Formula, Space group, System, Functional, Remark, Result
Ti2CO2, P-3m1, -, HSE06, -, calculated band gap 0.80 eV
Fe2P-type Pt2Ge, -, -, "r2SCAN, from the optical spectrum", -, plasma energy of the free electrons 4.29 eV
Lu6SbTe5, P-3m1, -, "r2SCAN+rVV10, for the best-conducting or the mean polarisation", above a zero of ε1 at 1.99 eV that is too damped to count, energy of the lowest plasmon for the best-conducting or the mean polarisation 17.19 eV
Na2PdCuH6, Fm-3m, -, r²SCAN, -, volume 8.8 Å³/atom
CaTaB4, P6/mmm, -, GGA-PBEsol, -, energy of formation -0.60 eV/atom
Cs2GeCl4, Pnma, -, DD-r2SCANH with spin-orbit coupling, -, calculated band gap 5.63 eV
Lu2Pd6BH, Fm-3m, -, r²SCAN, -, density 11.42 g/cm³; energy above competing phases 80 meV/atom; cohesive energy 4.90 eV/atom; states at Fermi level 0.42 per eV per atom
silver bismuth telluride (AgBiTe2), Fdd2, -, r2SCAN+D4, -, energy of formation -0.13 eV/atom
YRu2Si2, I4/mmm, -, GGA-PBEsol, -, phonon-limited resistivity at 300 K along the best direction 10.78 μΩ cm; ratio of the highest to the lowest resistivity by direction 1.76; phonon-limited resistivity at 77 K by Ziman's formula 2.07 μΩ cm; rise of the phonon-limited resistivity with temperature at 300 K 0.38 % per K; Drude lifetime of the electrons at 300 K 14.5 fs; plasma energy in PBEsol 4.72 eV
SrNiIn2, Cmcm, compare: mixture, BEEF-vdW, -, formation energy in BEEF-vdW -0.337 eV per atom; spread of the formation energy over BEEF-vdW's ensemble 0.082 eV per atom; spread of the energy above the mixture of its competing phases 25 meV per atom; share of the ensemble in which it lies below the mixture of its competing phases 57 %
Hf2PdSb3, P-4m2, -, r²SCAN, -, volume 22.1 Å³/atom
AcGaO3, R-3c, -, an optimally tuned hybrid with spin-orbit coupling, -, calculated band gap 5.44 eV
chromium(II) bromide (CrBr2), C2/m, -, r2SCAN+rVV10, -, calculated band gap 0.92 eV
ZnBe2Se3, Imm2, -, HSE06, -, energy of formation -0.90 eV/atom
ThHg2, P6/mmm, -, GGA-PBEsol, -, density 14.54 g/cm³; states at Fermi level 0.65 per eV per atom
LiBeSb, P63mc, -, r²SCAN, -, net moment 0.00 μB/atom